Calculated properties

According to r²SCAN ΔSCF on r²SCAN+rVV10 geometries, a surface Hf atom (bonded to 6 O, and to O of the adsorbate; 3.2 Å below the adsorbate-free surface's top heavy atom) beside intact adsorbed HCOOH on amorphous HfO2 with 6.7 OH per nm² (coverage 0.84 per nm²) (remark: its lab check passed, but had no case like this; one small patch, and a learned potential made the glass; at best metastable, as a reacted form is lower; less sure for a transition metal in a compound) has a Hf 4f7/2 core-level shift with respect to the substrate line of 0.40 eV, a Hf 4f7/2 BE shift from the substrate line (initial-state part only) of 0.29 eV and a ΔBE_final(Hf 4f7/2) vs. substrate peak of 0.11 eV.